{"formula": "Ni₂ScSn₂Zr", "sg": "No. 160", "xc": "r2SCAN+rVV10", "remark": "33% if the elements aren't told apart", "largest {hkl} Wulff area fraction [%]": 28}
{"formula": "CdMgSe₄Zn₂(102) slab", "sg": "No. 121", "xc": "r2SCAN+rVV10", "surface energy [J m⁻²]": 0.54}
{"formula": "AgCs₂NbS₄", "sg": "No. 70", "xc": "r2SCAN+rVV10", "D_calc [g/cm³]": 3.89, "decomposition energy (negative if stable) [meV per atom]": -35, "E_coh per atom [eV per atom]": 4.19}
{"formula": "Cu₂HgSnTe₄", "sg": "No. 121", "case": "neutral vacancy on the Cu sublattice, Cu-rich", "xc": "r2SCAN+rVV10", "ΔE_f [eV]": 0.28}